PBEsol+DMFT at 600 K with a fixed double counting gives Ti₂Mn₃Si (space group P6₃/mmc) (double counting: fixed, bands: pbesol, kelvin: 600) a magnetic-ion share of the DMFT DOS at the gap edge where that share is smaller (0 if gapless or if a wide band sets the gap) of 0.00 %.